Computed values

crystal  system  method  remark  result
amorphous InGaZnO4 with 6.9 OH/nm²  band of the bend of OH bonded to Ga (the higher in wavenumber of 2 such; one mode per cell) at the reacting site before the step O-HfCl3* + H2O → O-HfCl2(OH)* + HCl (earlier: HfCl4 binds at O-H and loses Cl as HCl), cell area 1.2 nm²  r2SCAN+rVV10  such values missed their lab check in r2SCAN+rVV10; one small patch, and a learned potential made the glass; other bonds also changed, which the equation doesn't show  harmonic vibrational frequency 1007 1/cm; harmonic freq. (deuterated, H → D) 741 1/cm
reaction Ru(PhEt)* + O* → Ru(cyclo[C(CH2CH2)CHCHCHCHCH])* + OH* on Ru(10-15)  PhEt: ethylbenzene  harmonic transition-state theory on RPBE//rev-vdW-DF2  an adsorbate's ring lies on the surface, and has nearly left its metal  log10 of the forward rate constant in s⁻¹ at 200 °C, per site at unit coverages -7.7; log10 of the forward rate constant in s⁻¹ at 300 °C, per site at unit coverages -4.2; log10 of the forward rate constant in s⁻¹ at 400 °C, per site at unit coverages -1.7